Computed values

| compound | space group | theory | surface energy per unit area [J m-2] |
|---|---|---|---|
| (10-11)-oriented Li2Ac3Rh7 surface | R-3m | r2SCAN | 1.32 |
| (101)-oriented CsBaAs surface | P4/nmm | r²SCAN+rVV10 | 0.36 |
| (10-10)-oriented CaRu3B2 surface | P6/mmm | r2SCAN | 2.07 |
| (110)-oriented ZrTiAs surface | P4/nmm | PBE | 1.72 |